With CHGNet 0.3.0 (machine-learned potential), we obtain for the (100) surface of Ge2 Ir1 Ni3 Si2 [I4mm, tetragonal] (11.6 Å film) a surface energy of 0.46 J/m2.
Calculations on the (11-20) surface of Ir1 Ru1 [P-6m2, hexagonal] (9.5 Å film) with PBEsol yield a surface energy of 3.78 J/m2.